NaMn3O6 [P1] / r²SCAN (remark: the magnetic order is undecided) / magnetic moment per atom 0.00 Bohr magnetons per atom
Ba₃PtSe₅ [P6₃/mcm] / r2SCAN+rVV10 / magnetic moment per atom 0.00 Bohr magnetons per atom
CsCl-type CsH / HSE06 / magnetic moment per atom 0.00 Bohr magnetons per atom
Au₃Mn₄Ti₂ [P4/nmm] / r²SCAN / magnetic moment per atom 0.00 Bohr magnetons per atom
CdTe [P6₄22] / GGA-PBE / magnetic moment per atom 0.00 Bohr magnetons per atom
CrF₆KV [F4̄3m] / r2SCAN+U / magnetic moment per atom 0.00 Bohr magnetons per atom
Na4MnOF4 [P4/nmm] / r2SCAN+U / magnetic moment per atom 0.00 Bohr magnetons per atom
As₂BaK₂Sr [Pmn2₁] / r2SCAN+rVV10 / magnetic moment per atom 0.00 Bohr magnetons per atom
Os₄W [P2₁/m] / r²SCAN / magnetic moment per atom 0.00 Bohr magnetons per atom
IPYb₂ [R3̄m] / r²SCAN / magnetic moment per atom 0.00 Bohr magnetons per atom
ordered Hf₀.₄Zr₀.₆O₂ [C2/m] / r²SCAN / magnetic moment per atom 0.00 Bohr magnetons per atom
Cr₃Fe₂LiO₈ [R3̄m] / r²SCAN / magnetic moment per atom 0.07 Bohr magnetons per atom; vs experimental value: Li0.5FeCr1.5O4 (alloy, spinel): saturation moment per atom = 0.0786 μB